Computed values

At the rev-vdW-DF2 level, SnBr2F2(001) surface [P4/mmm, no. 123] shows a VBM depth below vacuum of 7.2 eV.
At the r²SCAN level, Y4MgNi2In [Amm2, no. 38] shows a computed band gap of 0.0 eV.
At the r²SCAN level, Rb5TeCl3 [R3m, no. 160] shows a density of 3.16 g/cm3, an energy above the lowest-energy combination of other phases of 77 meV per atom and a cohesive energy of 2.91 eV per atom.
At the r2SCAN+rVV10 level, Ta2CS [P63/mmc, no. 194] shows a density of 12.46 g/cm3, an energy above the lowest-energy combination of other phases of 109 meV per atom, a cohesive energy of 7.71 eV per atom and a density of states at the Fermi level of 0.37 per eV per atom.
At the r2SCAN+rVV10 level, CaAgSb [P4/nmm, no. 129] shows a total magnetic moment per atom of 0.0 μB per atom.
According to the study of a defect (r2SCAN, against HSE06's band edges), N on O's site in orthorhombic Ag2SO4 [Fddd] has a ΔHf of the defect at EF = E_VBM + Eg/2 in its most favorable growth limit of 3.24 eV.
According to r2SCAN+rVV10, SbIO6 [P312, no. 149] has a density of 5.01 g/cm3 and a cohesive energy of 3.35 eV per atom.
At the r2SCAN+rVV10 level, scandium oxyiodide [P4/nmm, no. 129] shows a total magnetic moment per atom of 0.0 μB per atom.
According to r²SCAN, CaCeBi2O6 [Cm] has an E_form of -2.4 eV per atom.
According to r2SCAN+rVV10, Ca3La8N9H2(100) surface [C2/m, no. 12] has a surface formation energy of 0.9 J/m².
At the PBEsol level, MoS2: monolayer MoS2 with 1 Mo and 3 Si added, structure 8c26a5 shows an E − E_start of 3.87 eV.
At the r2SCAN+rVV10, against HSE06's band edges level, Ti-site Al in lead(II) titanate [R-3, no. 148] shows a donor ionization energy of 3.05 eV.
At the r2SCAN+rVV10 level, NaSbCl2F4 [P-1] shows a density of 2.97 g/cm3 and a cohesive energy of 3.48 eV per atom.
According to r2SCAN+rVV10, Sc2O2Se [P-3m1, no. 164] has an atomic volume of 14 Å3/atom.
According to r²SCAN, the (10-10) surface of MgTaAsS [P63mc] has a VBM depth below vacuum of 4.7 eV.
According to r²SCAN, Re5Al4Si6 [I4] has a total magnetic moment per atom of 0.0 μB per atom.
At the r²SCAN level, the (311) surface of ScZrOs2 [Fm-3m] (another cut) shows a surface formation energy of 2.6 J/m².
According to HSE (32% exact exchange), Se in Al40Ga6In2N48 has an energy relative to the unstrained binaries of 30 meV per cation.
According to r2SCAN+rVV10, YReB2(110) surface [Pnma, no. 62] has an electron work function of 3.6 eV.
According to r²SCAN, TmPaO4 [P4/mmm, no. 123] (remark: 4f moments left out) has a total magnetic moment per atom of 0.0 μB per atom.
At the r2SCAN+rVV10 level, TlBiO2(010) surface [C2/c, no. 15] shows an IE (semilocal DFT) of 4.55 eV and an electron affinity at the semilocal level of 3.19 eV.
According to r²SCAN, Mg3Ti2O5 [I4/mmm, no. 139] has a density of 4.38 g/cm3, an energy above the lowest-energy combination of other phases of 97 meV per atom, a cohesive energy of 5.68 eV per atom and a density of states at the Fermi level of 0.26 per eV per atom.
At the r2SCAN+rVV10 level, BPSe4 [I-4, no. 82] shows a total magnetic moment per atom of 0.0 μB per atom.
At the rev-vdW-DF2 level, ScZrBBr2 [R3m, no. 160] shows a total magnetic moment per atom of 0.0 μB per atom.
At the GGA-PBEsol level, Cd in the Cu matrix at −1.5 GPa and a temperature of 385 °C (remark: positive pressure is hydrostatic tension) shows a ΔV_rel(solute) of 7.89 Å³ and an attempt frequency (ν*) of 3.28 THz.
At the r²SCAN level, YCuSb(111) surface [F-43m, no. 216] shows a surface formation energy of 0.7 J/m².
According to HSE06, CsCu3O2 [P21/m, no. 11] has a computed band gap of 2.2 eV.
At the RPBE level, SmNi2Ge2(103) surface [I4/mmm, no. 139] shows a DFT (RPBE) adsorption energy for C* of 2.75 eV, a DFT (RPBE) adsorption energy for O* of -0.74 eV and a ΔE_C* − ΔE_O* (RPBE) of 3.48 eV.
According to r²SCAN, TaReO6 [P21, no. 4] has a density of 7.15 g/cm3, an energy above the lowest-energy combination of other phases of 6 meV per atom and a cohesive energy of 6.34 eV per atom.
According to HSE06, CaGeCl4 [C2/m, no. 12] has a computed band gap of 3.9 eV.
According to optB86b-vdW, NbReSe4 [Pmn21, no. 31] has a total magnetic moment per atom of 0.0 μB per atom.
According to r²SCAN, Nd2ZrC2Se(11-23) surface [P63/mmc, no. 194] has a surface formation energy of 1.1 J/m².